With scalar-relativistic r2SCAN, we obtain for an isolated neutral F–K atom pair (lowest-energy electronic solution found, head-on encounter, energy as ECM) (remark: not checked against measurements) a minimum approach distance at an energy of 1 eV of 1.472 Å, a minimum approach distance at an energy of 3 eV of 1.407 Å, a minimum approach distance at an energy of 10 eV of 1.248 Å, a minimum approach distance at an energy of 30 eV of 1.010 Å, a minimum approach distance at an energy of 100 eV of 0.767 Å and a minimum approach distance at an energy of 300 eV of 0.574 Å.
With scalar-relativistic PBE0, we obtain for an isolated neutral Co–Cs atom pair (lowest-energy electronic solution found, head-on encounter, energy as ECM) (remark: not checked against measurements) a minimum approach distance at an energy of 1 eV of 2.052 Å, a minimum approach distance at an energy of 3 eV of 1.847 Å, a minimum approach distance at an energy of 10 eV of 1.591 Å, a minimum approach distance at an energy of 30 eV of 1.350 Å, a minimum approach distance at an energy of 100 eV of 1.087 Å and a minimum approach distance at an energy of 300 eV of 0.864 Å.
Calculations on an isolated pair of neutral Ni and W atoms (lowest electronic state found, head-on collision, by centre-of-mass energy) with scalar-relativistic MP2 (remark: not checked against measurements; lacks spin-orbit coupling, which matters here; far from CCSD(T), as second order isn't enough) yield a minimum approach distance at an energy of 10 eV of 1.432 Å.
With scalar-relativistic MP2, we obtain for an isolated pair of neutral Cu and Pt atoms (lowest electronic state found, head-on collision, by centre-of-mass energy) (remark: not checked against measurements; lacks spin-orbit coupling, which matters here) a minimum approach distance at an energy of 1 eV of 1.773 Å, a minimum approach distance at an energy of 3 eV of 1.696 Å, a minimum approach distance at an energy of 10 eV of 1.543 Å and a minimum approach distance at an energy of 100 eV of 1.101 Å.
Calculations on an isolated neutral Co–Ba atom pair (lowest-energy electronic solution found, head-on encounter, energy as ECM) with scalar-relativistic ωB97M-V (remark: not checked against measurements) yield a minimum approach distance at an energy of 1 eV of 1.936 Å, a minimum approach distance at an energy of 3 eV of 1.742 Å, a minimum approach distance at an energy of 10 eV of 1.530 Å, a minimum approach distance at an energy of 30 eV of 1.320 Å, a minimum approach distance at an energy of 100 eV of 1.075 Å and a minimum approach distance at an energy of 300 eV of 0.860 Å.
With scalar-relativistic PBE0, we obtain for an isolated neutral C–Mn atom pair (lowest-energy electronic solution found, head-on encounter, energy as ECM) (remark: not checked against measurements) a minimum approach distance at an energy of 1 eV of 1.222 Å, a minimum approach distance at an energy of 3 eV of 1.165 Å, a minimum approach distance at an energy of 10 eV of 1.045 Å, a minimum approach distance at an energy of 30 eV of 0.889 Å, a minimum approach distance at an energy of 100 eV of 0.698 Å and a minimum approach distance at an energy of 300 eV of 0.520 Å.
With scalar-relativistic MP2, we obtain for an isolated neutral H–Ru atom pair (lowest-energy electronic solution found, head-on encounter, energy as ECM) (remark: not checked against measurements) a minimum approach distance at an energy of 1000 eV of 0.1886 Å and a minimum approach distance at an energy of 3000 eV of 0.101 Å.
Calculations on an isolated pair of neutral Nb and I atoms (lowest electronic state found, head-on collision, by centre-of-mass energy) with scalar-relativistic Hartree-Fock (remark: not checked against measurements) yield a minimum approach distance at an energy of 1 eV of 2.156 Å, a minimum approach distance at an energy of 3 eV of 2.052 Å, a minimum approach distance at an energy of 10 eV of 1.847 Å, a minimum approach distance at an energy of 30 eV of 1.589 Å, a minimum approach distance at an energy of 100 eV of 1.267 Å and a minimum approach distance at an energy of 300 eV of 0.975 Å.